{"formula": "Al₂PAs", "sg": "#198", "xc": "GFN1-xTB (tight binding)", "Hill-averaged shear modulus G_H [GPa]": 36.10, "Hill Young's modulus E_H [GPa]": 91.78, "second-order elastic constant C11 [GPa]": 117.5, "second-order elastic constant C12 [GPa]": 41.52, "second-order elastic constant C44 [GPa]": 34.90, "Voigt-Reuss-Hill Poisson ratio ν_VRH": 0.271}
{"formula": "Cd₂ZnSe₃", "sg": "#119", "xc": "Stillinger-Weber (force field)", "Hill-averaged shear modulus G_H [GPa]": 29.92, "Hill Young's modulus E_H [GPa]": 76.47, "second-order elastic constant C11 [GPa]": 106.3, "second-order elastic constant C12 [GPa]": 29.70, "second-order elastic constant C13 [GPa]": 39.41, "second-order elastic constant C33 [GPa]": 87.49}
{"formula": "HfNbO4", "sg": "Pmn21", "xc": "PET-OMat-S (machine-learned potential)", "Hill-averaged shear modulus G_H [GPa]": 85.33, "Hill Young's modulus E_H [GPa]": 225.3, "Voigt-Reuss-Hill Poisson ratio ν_VRH": 0.320, "longitudinal sound velocity v_l (polycrystalline) [km/s]": 6.606, "transverse acoustic velocity v_T in polycrystalline form [km/s]": 3.399, "Debye temperature Θ_D from the average sound velocity [K]": 487.4}
{"formula": "LaY₄P₅", "sg": "#166", "xc": "SevenNet-0 (machine-learned potential)", "Hill-averaged shear modulus G_H [GPa]": 41.46, "Hill Young's modulus E_H [GPa]": 106.5, "second-order elastic constant C11 [GPa]": 133.6, "second-order elastic constant C12 [GPa]": 50.09, "second-order elastic constant C13 [GPa]": 61.86, "second-order elastic constant C33 [GPa]": 123.8}